Computed values

crystal	symmetry	case	method	remark	density of states within about 0.2 eV of the Fermi level [states/eV per atom]
AgIn5(1 1 0) slab	P4/mmm	6.9 Å thin film	DFT-PBEsol	doubtful	0.367
Y2PdAuAl4	Amm2	(010) surface, 10.9 Å film	hybrid DFT (HSE06)	-	0.273